compound & symmetry & case & method & remark & result \\
\hline
bixbyite In2O3 & Ia-3 & Al on In's site, charge 0, on the In site with 6 O at 2.18 Å & r2SCAN & such values missed their lab check & initial-state O 1s binding-energy shift from the perfect crystal (mean over 6 atoms 2.0 Å from the defect's centre) -0.22 eV; initial-state O 1s binding-energy shift from the perfect crystal (mean over 2 atoms 4.1 Å from the defect's centre) 0.08 eV \\
HF adsorbed on β-Si$_{3}$N$_{4}$(0001) bearing 6.0 Si–H bonds and 6.0 NH groups per nm² & - & coverage 0.67 per nm², intact & r²SCAN+rVV10 & not checked against measurements & adsorption energy (negative if bound) -0.52 eV \\